Simulation summary

Task: estimate the r2SCAN result for CaSn₃ (P4mm).
Answer: imaginary part of the dielectric constant due to interband transitions at 0.5 eV 148, imaginary part of the dielectric constant due to interband transitions at 0.75 eV 158, imaginary part of the dielectric constant due to interband transitions at 1 eV 97, imaginary part of the dielectric constant due to interband transitions at 1.25 eV 58, imaginary part of the dielectric constant due to interband transitions at 1.5 eV 48 and imaginary part of the dielectric constant due to interband transitions at 2 eV 25

Task: estimate the r2SCAN result for PdPt₃Zn (P2₁/m).
Answer: imaginary part of the dielectric constant due to interband transitions at 3 eV 13 and imaginary part of the dielectric constant due to interband transitions at 5 eV 5.9

Q: What does r2SCAN give for Ca₃HfPt₄ (P4/mmm)?
A: The imaginary part of the dielectric constant due to interband transitions at 3 eV is 5.3 and the imaginary part of the dielectric constant due to interband transitions at 5 eV is 7.1.

Q: What does r2SCAN give for ScRhIn (Pnma)?
A: The imaginary part of the dielectric constant due to interband transitions at 3 eV is 16 and the imaginary part of the dielectric constant due to interband transitions at 5 eV is 7.4.

Q: What does r2SCAN give for ordered Zr₀.₇₅Ti₀.₂₅ (P6₃/mmc)?
A: The imaginary part of the dielectric constant due to interband transitions at 3 eV is 15 and the imaginary part of the dielectric constant due to interband transitions at 5 eV is 8.1.

Q: What does r2SCAN give for SrIn₆Sn (Cmmm)?
A: The imaginary part of the dielectric constant due to interband transitions at 3 eV is 5.9 and the imaginary part of the dielectric constant due to interband transitions at 5 eV is 2.7.

Q: What does r2SCAN give for Y₃RhIn₂Al₃ (P6̄2m)?
A: The imaginary part of the dielectric constant due to interband transitions at 0.5 eV is 40, the imaginary part of the dielectric constant due to interband transitions at 0.75 eV is 34, the imaginary part of the dielectric constant due to interband transitions at 1 eV is 25, the imaginary part of the dielectric constant due to interband transitions at 1.25 eV is 19, the imaginary part of the dielectric constant due to interband transitions at 1.5 eV is 18 and the imaginary part of the dielectric constant due to interband transitions at 2 eV is 21.

Q: What does r2SCAN give for CrMn2InN (P4/mmm)?
A: The imaginary part of the dielectric constant due to interband transitions at 0.5 eV is 35, the imaginary part of the dielectric constant due to interband transitions at 0.75 eV is 30, the imaginary part of the dielectric constant due to interband transitions at 1 eV is 26, the imaginary part of the dielectric constant due to interband transitions at 1.25 eV is 22, the imaginary part of the dielectric constant due to interband transitions at 1.5 eV is 26 and the imaginary part of the dielectric constant due to interband transitions at 2 eV is 17.

Q: What does r2SCAN give for α-diuranium trinitride?
A: The imaginary part of the dielectric constant due to interband transitions at 0.5 eV is 16, the imaginary part of the dielectric constant due to interband transitions at 0.75 eV is 14, the imaginary part of the dielectric constant due to interband transitions at 1 eV is 9.7, the imaginary part of the dielectric constant due to interband transitions at 1.25 eV is 6.3, the imaginary part of the dielectric constant due to interband transitions at 1.5 eV is 4.2 and the imaginary part of the dielectric constant due to interband transitions at 2 eV is 2.0.

Task: estimate the r2SCAN result for YIrGe₂ (Immm).
Answer: imaginary part of the dielectric constant due to interband transitions at 0.5 eV 44, imaginary part of the dielectric constant due to interband transitions at 0.75 eV 26, imaginary part of the dielectric constant due to interband transitions at 1 eV 23, imaginary part of the dielectric constant due to interband transitions at 1.25 eV 19, imaginary part of the dielectric constant due to interband transitions at 1.5 eV 15 and imaginary part of the dielectric constant due to interband transitions at 2 eV 14

Task: estimate the r2SCAN result for MgPd₃ (P6₃/mmc).
Answer: imaginary part of the dielectric constant due to interband transitions at 0.5 eV 62, imaginary part of the dielectric constant due to interband transitions at 0.75 eV 41, imaginary part of the dielectric constant due to interband transitions at 1 eV 34, imaginary part of the dielectric constant due to interband transitions at 1.25 eV 26, imaginary part of the dielectric constant due to interband transitions at 1.5 eV 20 and imaginary part of the dielectric constant due to interband transitions at 2 eV 18

Q: What does r2SCAN give for ordered CuIn₀.₅Ga₁.₅ (P4̄m2)?
A: The imaginary part of the dielectric constant due to interband transitions at 0.5 eV is 57, the imaginary part of the dielectric constant due to interband transitions at 0.75 eV is 39, the imaginary part of the dielectric constant due to interband transitions at 1 eV is 24, the imaginary part of the dielectric constant due to interband transitions at 1.25 eV is 14, the imaginary part of the dielectric constant due to interband transitions at 1.5 eV is 13 and the imaginary part of the dielectric constant due to interband transitions at 2 eV is 35.